Relaxed structures from a DFT study of F on O's site next to N on O's site in Sc2O3 (Ia-3)

They can include metastable forms and reference structures, such as a clean host or a free molecule. Learned potentials proposed many of the starting structures, and made any amorphous part.

A periodic cell (FNO94Sc64, charge -1, net moment 1 μB), relaxed in DD-r2SCAN (23.5% exact exchange):
160
Lattice="0 9.7988 9.7988 -9.7988 -9.7988 0 0 -9.7988 9.7988" pbc="T T T"
O -1.516 -1.16 1.068
O -3.833 -3.389 1.16
O -6.061 -5.963 1.508
Sc -7.351 -7.344 2.447
Sc -4.566 -4.879 2.442
Sc -2.452 -2.445 2.451
Sc -0.354 0.005 2.452
O -8.638 -8.734 3.385
O -6.059 -3.838 3.401
O -3.721 -1.063 3.381
O -5.965 -8.284 3.739
O -3.855 -6.408 3.747
O -1.066 -1.511 3.738
O -8.281 -6.078 3.837
O -3.383 -3.738 3.827
O -1.513 1.162 3.834
Sc -4.899 -2.45 4.554
Sc -0.006 2.455 4.55
Sc -7.359 -9.45 4.894
Sc -2.451 -5.236 4.91
Sc -7.353 -4.555 4.898
Sc -2.454 -0.348 4.9
Sc -4.909 -7.356 5.262
Sc -0.002 -2.44 5.251
O -8.292 -10.956 5.961
O -3.39 -8.634 5.96
O -1.073 -6.405 6.05
O -6.408 -6.069 5.963
O -1.518 -3.728 5.954
O -3.39 1.162 5.96
O -8.735 -8.284 6.065
O -5.959 -3.394 6.072
O -3.833 -1.512 6.055
O -1.071 3.381 6.065
O -8.642 -13.626 6.408
O -6.062 -8.74 6.411
O -3.736 -5.965 6.41
O -8.627 -3.828 6.414
O -1.166 -1.053 6.419
Sc -7.352 -12.245 7.349
Sc -7.334 -7.354 7.335
Sc -2.442 -7.353 7.343
Sc -5.245 -4.897 7.348
Sc -0.352 -4.896 7.348
Sc -4.579 0.008 7.333
Sc -0.363 4.931 7.313
Sc -9.452 -9.799 7.364
Sc -4.541 -9.806 7.351
Sc -7.35 -2.457 7.371
Sc -2.453 -2.446 7.35
Sc -2.467 2.445 7.355
O -8.643 -15.761 8.279
O -6.051 -10.869 8.274
O -1.163 -8.727 8.291
O -8.629 -5.955 8.258
O -3.738 -3.83 8.272
O -6.07 -1.066 8.302
O -1.151 1.083 8.332
O -8.72 -11.298 8.615
O -3.832 -8.285 8.63
O -5.963 -6.415 8.628
O -1.07 -3.393 8.612
O -3.861 1.518 8.616
O -1.066 6.418 8.64
O -6.414 -13.531 8.729
O -3.38 -10.96 8.733
O -8.273 -8.618 8.726
O -1.518 -6.065 8.725
O -6.402 -3.746 8.748
O -8.738 -1.516 8.667
O -3.418 -1.162 8.706
O -1.508 3.75 8.721
Sc -9.798 -17.143 9.445
Sc -4.898 -12.246 9.446
Sc -9.749 -7.286 9.362
Sc -4.903 -2.453 9.449
Sc -7.36 -15.036 9.802
Sc -7.331 -10.15 9.798
Sc -2.448 -9.446 9.798
Sc -7.338 -5.243 9.798
Sc -2.448 -4.551 9.797
Sc -7.351 -0.348 9.802
Sc -2.459 0.261 9.806
Sc -2.451 5.25 9.796
Sc -4.893 -7.346 10.145
Sc -0.034 -2.409 10.143
Sc -4.899 2.449 10.134
Sc -0.005 7.354 10.155
O -8.279 -13.543 10.883
O -6.399 -8.625 10.851
O -8.754 -6.411 10.931
O -3.384 -6.07 10.862
O -8.292 -3.74 10.863
O -3.868 -3.414 10.943
N -1.47 -1.111 10.898
O -6.41 1.168 10.86
F -1.094 1.697 10.94
O -3.381 3.733 10.877
O -8.73 -16.22 10.958
O -5.937 -11.303 10.959
O -1.061 -8.285 10.962
O -5.971 -1.512 10.964
O -8.563 -10.861 11.277
O -3.729 -8.733 11.307
O -6.064 -5.949 11.293
O -1.176 -3.872 11.292
O -8.641 -1.063 11.321
O -3.729 1.079 11.316
O -1.169 5.966 11.313
Sc -9.455 -14.691 12.237
Sc -5.241 -9.798 12.246
Sc -7.342 -7.336 12.24
Sc -9.458 -4.896 12.242
Sc -7.356 -2.447 12.25
Sc -2.46 -2.413 12.185
Sc -7.382 -12.218 12.282
Sc -2.45 -7.343 12.251
Sc -4.55 -4.897 12.252
Sc -5.258 -0.002 12.25
Sc -2.536 2.456 12.322
Sc -0.254 -0.222 12.435
O -8.647 -8.63 13.114
O -1.167 -5.97 13.191
O -6.084 -3.835 13.177
O -3.788 -1.057 13.198
O -1.188 3.824 13.174
O -8.733 -13.233 13.539
O -5.98 -8.287 13.52
O -3.84 -6.429 13.531
O -8.751 -3.378 13.531
O -6.362 -10.964 13.64
O -8.299 -6.034 13.617
O -3.434 -3.756 13.641
O -1.211 -1.637 13.607
O -6.439 -1.162 13.628
O -1.512 1.127 13.596
Sc -4.904 -2.459 14.34
Sc -0.008 2.447 14.317
Sc -7.441 -9.496 14.625
Sc -2.459 -5.236 14.695
Sc -7.36 -4.542 14.693
Sc -2.476 -0.375 14.695
Sc -9.729 -12.165 15.014
Sc -4.921 -7.364 15.04
O -8.761 -8.289 15.838
O -6.424 -6.059 15.752
O -1.522 -3.738 15.77
O -8.22 -10.952 15.871
O -5.973 -3.387 15.858
O -3.839 -1.52 15.867
O -6.08 -8.732 16.201
O -3.747 -5.971 16.211
O -1.152 -1.048 16.222
Sc -7.352 -7.359 17.124
Sc -5.255 -4.901 17.142
Sc -2.434 -2.452 17.134
Sc -9.439 -9.798 17.157
O -3.735 -3.838 18.084
O -5.975 -6.408 18.426
O -8.284 -8.632 18.529

A periodic cell (FNO94Sc64, charge +1, net moment 1 μB), relaxed in r2SCAN:
160
Lattice="0 9.8338 9.8338 -9.8338 -9.8338 0 0 -9.8338 9.8338" pbc="T T T"
O -1.525 -1.171 1.069
O -3.852 -3.414 1.167
O -6.087 -5.98 1.512
Sc -7.382 -7.367 2.465
Sc -4.577 -4.901 2.454
Sc -2.458 -2.458 2.463
Sc -0.358 0.001 2.459
O -8.67 -8.764 3.395
O -6.086 -3.853 3.398
O -3.747 -1.067 3.398
O -6.003 -8.309 3.757
O -3.858 -6.422 3.759
O -8.318 -6.082 3.85
O -1.069 -1.519 3.753
O -3.401 -3.748 3.851
O -1.524 1.172 3.853
Sc -4.917 -2.457 4.565
Sc -0.004 2.459 4.565
Sc -7.384 -9.48 4.915
Sc -2.456 -5.253 4.937
Sc -7.377 -4.564 4.917
Sc -2.458 -0.35 4.917
Sc -9.83 -12.288 5.271
Sc -4.924 -7.382 5.273
O -8.319 -11.001 5.99
O -3.39 -8.661 5.976
O -6.431 -6.087 5.978
O -1.514 -3.746 5.984
O -3.397 1.169 5.998
O -8.766 -8.312 6.087
O -1.064 -6.435 6.086
O -5.987 -3.398 6.086
O -3.853 -1.52 6.081
O -1.074 3.396 6.092
O -8.662 -13.682 6.437
O -6.08 -8.77 6.434
O -3.746 -5.983 6.435
O -8.668 -3.851 6.438
O -1.172 -1.061 6.448
Sc -7.373 -12.293 7.375
Sc -9.473 -9.837 7.373
Sc -4.56 -9.836 7.378
Sc -7.348 -7.381 7.357
Sc -2.456 -7.373 7.38
Sc -5.267 -4.916 7.373
Sc -0.345 -4.918 7.38
Sc -7.377 -2.458 7.374
Sc -2.461 -2.478 7.358
Sc -4.581 -0.008 7.359
Sc -2.46 2.462 7.379
Sc -0.364 4.933 7.363
O -8.661 -15.819 8.315
O -6.081 -10.902 8.313
O -1.169 -8.766 8.316
O -8.653 -5.977 8.294
O -3.75 -3.855 8.316
O -6.089 -1.071 8.314
O -1.143 1.084 8.357
O -8.76 -11.345 8.67
O -3.85 -8.315 8.662
O -5.98 -6.433 8.663
O -1.066 -3.393 8.664
O -8.771 -1.522 8.664
O -3.403 -1.195 8.745
O -3.851 1.499 8.683
O -1.074 6.436 8.665
O -6.436 -13.584 8.765
O -3.397 -11.004 8.764
O -8.293 -8.657 8.756
O -1.516 -6.083 8.768
O -6.439 -3.75 8.767
O -1.504 3.749 8.772
Sc -9.757 -7.316 9.395
Sc -4.915 -12.295 9.479
Sc -0.002 -7.377 9.485
Sc -4.934 -2.467 9.483
Sc -2.468 0.257 9.75
Sc -7.385 -15.098 9.835
Sc -7.359 -10.188 9.833
Sc -2.459 -9.481 9.835
Sc -7.361 -5.263 9.837
Sc -2.458 -4.564 9.832
Sc -7.386 -0.36 9.83
Sc -2.456 5.268 9.833
Sc -9.821 -12.296 10.182
Sc -4.913 -7.375 10.184
Sc -4.949 2.47 10.159
Sc -0.006 7.376 10.187
O -8.316 -13.58 10.9
O -6.434 -8.665 10.901
O -3.401 -6.08 10.903
O -8.322 -3.758 10.902
O -1.478 -1.124 10.916
O -6.419 1.171 10.895
O -3.394 3.714 10.906
O -8.77 -16.264 11.005
O -5.976 -11.355 11.001
O -1.07 -8.314 11.004
O -8.784 -6.456 10.986
O -3.851 -3.389 11.001
O -6.015 -1.541 10.998
F -0.956 1.548 11.018
O -8.65 -10.906 11.363
O -3.748 -8.763 11.352
O -6.092 -5.982 11.352
O -1.173 -3.831 11.352
O -8.674 -1.069 11.354
N -3.649 0.956 11.385
O -1.173 5.979 11.352
Sc -9.488 -14.746 12.296
Sc -7.363 -12.298 12.293
Sc -5.265 -9.833 12.293
Sc -7.368 -7.381 12.291
Sc -2.46 -7.374 12.292
Sc -9.484 -4.915 12.291
Sc -4.567 -4.916 12.294
Sc -7.389 -2.468 12.294
Sc -2.478 -2.457 12.282
Sc -5.32 -0.018 12.292
Sc -0.315 -0.09 12.373
Sc -2.52 2.514 12.372
O -8.664 -8.777 13.233
O -1.172 -5.978 13.234
O -6.089 -3.855 13.234
O -3.751 -1.05 13.222
O -1.17 3.856 13.242
O -8.764 -13.226 13.584
O -5.985 -8.314 13.583
O -3.854 -6.429 13.586
O -8.776 -3.408 13.584
O -1.064 -1.534 13.59
O -1.508 1.162 13.639
O -6.435 -11.004 13.683
O -8.316 -6.093 13.675
O -3.396 -3.737 13.678
O -6.453 -1.183 13.696
Sc -9.829 -7.373 14.398
Sc -4.927 -2.459 14.399
Sc -2.462 -5.268 14.749
Sc -7.368 -9.485 14.754
Sc -7.378 -4.569 14.751
Sc -2.471 -0.347 14.754
Sc -9.828 -12.3 15.117
Sc -4.917 -7.372 15.105
O -8.316 -11.003 15.818
O -6.437 -6.087 15.822
O -1.521 -3.749 15.819
O -8.767 -8.315 15.918
O -5.982 -3.399 15.919
O -3.85 -1.515 15.912
O -6.087 -8.767 16.27
O -3.747 -5.988 16.28
O -1.172 -1.064 16.264
Sc -9.486 -9.834 17.211
Sc -7.386 -7.378 17.205
Sc -5.269 -4.911 17.206
Sc -2.462 -2.454 17.209
O -3.747 -3.853 18.148
O -5.98 -6.441 18.503
O -8.314 -8.665 18.602

A periodic cell (FNO94Sc64), relaxed in r2SCAN:
160
Lattice="0 9.8338 9.8338 -9.8338 -9.8338 0 0 -9.8338 9.8338" pbc="T T T"
O -1.519 -1.168 1.069
O -3.849 -3.399 1.168
O -6.08 -5.983 1.517
Sc -7.372 -7.373 2.458
Sc -4.575 -4.896 2.45
Sc -2.457 -2.454 2.462
Sc -0.352 0.003 2.46
O -8.662 -8.767 3.399
O -6.081 -3.855 3.406
O -3.745 -1.066 3.395
O -5.977 -8.316 3.751
O -3.872 -6.426 3.76
O -3.398 -3.748 3.847
O -1.066 -1.518 3.751
O -8.31 -6.088 3.852
O -1.516 1.168 3.85
Sc -4.918 -2.455 4.566
Sc -0.001 2.46 4.568
Sc -7.379 -9.486 4.913
Sc -2.457 -5.254 4.933
Sc -7.378 -4.564 4.916
Sc -2.459 -0.351 4.917
Sc -9.831 -12.286 5.272
Sc -4.926 -7.382 5.285
O -8.318 -10.999 5.986
O -3.394 -8.664 5.98
O -6.435 -6.089 5.985
O -1.52 -3.742 5.978
O -3.399 1.169 5.981
O -8.766 -8.315 6.093
O -1.071 -6.434 6.078
O -5.987 -3.398 6.089
O -3.85 -1.519 6.076
O -1.071 3.391 6.094
O -8.667 -13.68 6.434
O -6.081 -8.771 6.436
O -3.749 -5.983 6.436
O -8.666 -3.856 6.444
O -1.172 -1.057 6.446
Sc -7.376 -12.291 7.377
Sc -9.484 -9.838 7.392
Sc -4.558 -9.839 7.38
Sc -7.356 -7.385 7.364
Sc -2.454 -7.375 7.377
Sc -5.27 -4.914 7.375
Sc -0.351 -4.915 7.377
Sc -7.379 -2.456 7.377
Sc -2.46 -2.463 7.374
Sc -4.585 0.002 7.358
Sc -2.472 2.451 7.384
Sc -0.368 4.927 7.363
O -8.669 -15.816 8.314
O -6.077 -10.902 8.313
O -1.169 -8.765 8.316
O -8.659 -5.982 8.299
O -3.753 -3.849 8.308
O -6.101 -1.068 8.311
O -1.16 1.082 8.371
O -1.072 -3.405 8.649
O -3.881 1.521 8.642
O -8.751 -11.341 8.663
O -3.849 -8.315 8.664
O -5.982 -6.435 8.665
O -8.772 -1.52 8.667
O -3.44 -1.171 8.734
O -1.069 6.436 8.669
O -6.436 -13.58 8.766
O -3.394 -11.003 8.77
O -8.301 -8.654 8.767
O -1.521 -6.089 8.764
O -6.442 -3.751 8.769
O -1.513 3.753 8.768
Sc -9.776 -7.318 9.399
Sc -4.916 -12.294 9.477
Sc 0 -7.374 9.482
Sc -4.927 -2.467 9.48
Sc -7.381 -15.099 9.838
Sc -7.363 -10.193 9.84
Sc -2.457 -9.479 9.837
Sc -7.362 -5.266 9.841
Sc -2.457 -4.565 9.834
Sc -7.376 -0.35 9.834
Sc -2.493 0.264 9.814
Sc -2.457 5.273 9.838
Sc -4.913 -7.375 10.189
Sc -0.03 -2.429 10.185
Sc -4.916 2.457 10.175
Sc 0 7.378 10.189
O -8.3 -13.594 10.919
O -6.432 -8.665 10.901
O -3.399 -6.09 10.902
O -8.319 -3.758 10.903
N -1.493 -1.121 10.913
O -6.426 1.169 10.9
O -3.388 3.746 10.915
O -8.763 -16.277 11.004
O -5.965 -11.355 11.001
O -1.065 -8.316 11.003
O -8.789 -6.456 10.986
O -3.866 -3.41 10.994
O -5.984 -1.518 11.001
F -1.048 1.636 11.021
O -1.172 -3.879 11.345
O -8.613 -10.904 11.375
O -3.746 -8.767 11.353
O -6.094 -5.983 11.352
O -8.666 -1.068 11.353
O -3.728 1.081 11.352
O -1.17 5.986 11.356
Sc -2.446 -2.428 12.241
Sc -9.481 -14.745 12.288
Sc -7.368 -12.304 12.286
Sc -5.267 -9.835 12.293
Sc -7.378 -7.385 12.294
Sc -2.456 -7.373 12.294
Sc -9.489 -4.916 12.292
Sc -4.561 -4.911 12.297
Sc -7.376 -2.458 12.294
Sc -0.348 -0.127 12.337
Sc -5.263 -0.005 12.294
Sc -2.554 2.487 12.373
O -8.665 -8.757 13.229
O -1.167 -5.988 13.24
O -6.095 -3.851 13.228
O -3.758 -1.062 13.25
O -1.19 3.842 13.226
O -8.763 -13.231 13.592
O -5.987 -8.312 13.578
O -3.85 -6.445 13.582
O -8.775 -3.398 13.58
O -1.068 -1.545 13.625
O -1.53 1.156 13.639
O -6.429 -11.002 13.688
O -8.329 -6.083 13.673
O -3.416 -3.76 13.695
O -6.443 -1.168 13.678
Sc -4.911 -2.466 14.394
Sc -0.006 2.447 14.382
Sc -7.381 -9.48 14.743
Sc -2.467 -5.27 14.746
Sc -7.38 -4.563 14.748
Sc -2.468 -0.361 14.754
Sc -9.831 -12.302 15.122
Sc -4.92 -7.373 15.102
O -8.316 -11.003 15.819
O -6.442 -6.084 15.812
O -1.522 -3.753 15.826
O -8.778 -8.314 15.915
O -5.988 -3.398 15.918
O -3.85 -1.522 15.926
O -6.098 -8.763 16.26
O -3.752 -5.988 16.274
O -1.171 -1.069 16.283
Sc -9.483 -9.833 17.21
Sc -7.382 -7.371 17.206
Sc -5.274 -4.916 17.207
Sc -2.46 -2.458 17.214
O -3.748 -3.855 18.152
O -5.99 -6.432 18.495
O -8.314 -8.664 18.599

A periodic cell (FNO94Sc64, charge -1, net moment 1 μB), relaxed in r2SCAN:
160
Lattice="0 9.8338 9.8338 -9.8338 -9.8338 0 0 -9.8338 9.8338" pbc="T T T"
O -1.522 -1.166 1.069
O -3.85 -3.399 1.167
O -6.084 -5.981 1.515
Sc -7.377 -7.371 2.455
Sc -4.583 -4.893 2.451
Sc -2.46 -2.454 2.46
Sc -0.356 0.005 2.46
O -8.666 -8.769 3.395
O -6.084 -3.854 3.415
O -3.731 -1.064 3.392
O -1.066 -1.517 3.75
O -5.983 -8.314 3.75
O -3.872 -6.431 3.758
O -3.394 -3.75 3.842
O -1.518 1.167 3.849
O -8.309 -6.103 3.852
Sc -4.917 -2.459 4.568
Sc -0.005 2.463 4.565
Sc -7.385 -9.482 4.911
Sc -2.459 -5.256 4.928
Sc -7.379 -4.572 4.915
Sc -2.462 -0.35 4.917
Sc -4.927 -7.384 5.283
Sc -0.001 -2.449 5.27
O -8.32 -10.997 5.978
O -3.401 -8.664 5.98
O -6.432 -6.093 5.983
O -1.524 -3.74 5.973
O -3.401 1.168 5.979
O -8.768 -8.313 6.088
O -1.075 -6.429 6.073
O -5.979 -3.405 6.096
O -3.849 -1.517 6.078
O -1.073 3.392 6.089
O -8.671 -13.678 6.431
O -6.085 -8.773 6.434
O -3.748 -5.984 6.434
O -8.658 -3.847 6.44
O -1.172 -1.055 6.442
Sc -0.367 4.946 7.341
Sc -7.378 -12.289 7.374
Sc -9.485 -9.835 7.39
Sc -4.556 -9.842 7.378
Sc -7.36 -7.382 7.361
Sc -2.451 -7.378 7.369
Sc -5.266 -4.914 7.374
Sc -0.354 -4.914 7.374
Sc -7.377 -2.464 7.394
Sc -2.462 -2.455 7.375
Sc -4.593 0.009 7.359
Sc -2.475 2.453 7.382
O -8.672 -15.814 8.31
O -6.074 -10.906 8.301
O -1.169 -8.76 8.319
O -8.659 -5.976 8.289
O -3.75 -3.846 8.3
O -6.094 -1.068 8.329
O -1.157 1.084 8.363
O -8.754 -11.34 8.641
O -1.073 -3.405 8.641
O -3.878 1.525 8.644
O -3.848 -8.313 8.66
O -5.982 -6.438 8.658
O -8.772 -1.522 8.693
O -3.43 -1.168 8.74
O -1.069 6.441 8.669
O -6.438 -13.577 8.763
O -3.392 -11.001 8.767
O -8.301 -8.648 8.758
O -1.524 -6.089 8.758
O -6.427 -3.757 8.781
O -1.515 3.761 8.757
Sc -9.782 -7.312 9.396
Sc -9.832 -17.204 9.477
Sc -4.919 -12.289 9.48
Sc -4.922 -2.463 9.481
Sc -7.387 -15.089 9.839
Sc -7.357 -10.187 9.832
Sc -2.457 -9.478 9.833
Sc -7.364 -5.263 9.834
Sc -2.458 -4.566 9.832
Sc -7.377 -0.351 9.836
Sc -2.469 0.262 9.839
Sc -2.46 5.271 9.832
Sc -4.912 -7.372 10.183
Sc -0.033 -2.42 10.178
Sc -4.916 2.458 10.171
Sc -0.004 7.38 10.192
O -8.311 -13.589 10.92
O -6.423 -8.653 10.889
O -3.396 -6.092 10.899
O -8.321 -3.752 10.9
N -1.479 -1.121 10.932
O -6.432 1.173 10.896
O -3.392 3.745 10.914
O -8.763 -16.28 10.998
O -5.958 -11.341 11
O -1.063 -8.314 11.002
O -8.787 -6.436 10.973
O -3.883 -3.425 10.985
O -5.99 -1.518 11.004
F -1.081 1.685 10.991
O -8.6 -10.892 11.311
O -3.741 -8.766 11.348
O -6.088 -5.968 11.335
O -1.183 -3.887 11.332
O -8.67 -1.065 11.36
O -3.738 1.079 11.355
O -1.175 5.985 11.354
Sc -2.465 -2.423 12.229
Sc -9.486 -14.744 12.281
Sc -7.419 -12.252 12.335
Sc -5.26 -9.833 12.288
Sc -7.369 -7.365 12.286
Sc -2.459 -7.369 12.295
Sc -9.49 -4.914 12.286
Sc -4.564 -4.914 12.296
Sc -7.382 -2.456 12.293
Sc -5.276 -0.003 12.294
Sc -2.548 2.468 12.368
Sc -0.272 -0.211 12.457
O -8.676 -8.672 13.167
O -1.172 -5.989 13.238
O -6.106 -3.851 13.224
O -3.796 -1.06 13.244
O -1.194 3.84 13.22
O -8.771 -13.283 13.59
O -5.997 -8.313 13.568
O -3.855 -6.453 13.578
O -8.783 -3.39 13.577
O -1.197 -1.632 13.65
O -1.521 1.135 13.646
O -6.383 -11.001 13.693
O -8.328 -6.059 13.669
O -3.443 -3.768 13.693
O -6.46 -1.168 13.678
Sc -4.92 -2.468 14.39
Sc -0.009 2.454 14.367
Sc -7.457 -9.519 14.681
Sc -2.468 -5.258 14.748
Sc -7.385 -4.558 14.746
Sc -2.483 -0.377 14.748
Sc -9.769 -12.221 15.078
Sc -4.937 -7.388 15.097
O -6.447 -6.082 15.807
O -1.529 -3.751 15.825
O -8.257 -10.993 15.914
O -8.792 -8.317 15.898
O -5.991 -3.399 15.916
O -3.854 -1.526 15.925
O -6.101 -8.764 16.262
O -3.758 -5.99 16.271
O -1.159 -1.052 16.282
Sc -9.472 -9.833 17.217
Sc -7.378 -7.383 17.188
Sc -5.275 -4.917 17.205
Sc -2.445 -2.462 17.197
O -3.748 -3.854 18.149
O -5.993 -6.43 18.491
O -8.313 -8.661 18.597
